Calculated properties

SrRh2P2 (space group I4/mmm)
functional: r2SCAN meta-GGA
ρ(300 K): 37 μΩ cm